Simulation summary

Calculations on PbSn5SeS5 (P1) with DFT-LDA (remark: doubtful: it includes the strain energy of another functional's geometry) yield an energy of mixing from PbSn5Se6 and PbSn5S6 in the C2/m structure of 3.103 meV/atom.